compound; symmetry; system; method; result
carbon diselenide (CSe2); Pa-3, cubic; at a pressure of 2 GPa; MS-PBEl; electron effective mass m* 1.51 m₀
MgSeTe5Zn5; P3m1, trigonal; -; SCAN0; computed energy band gap 3.1 eV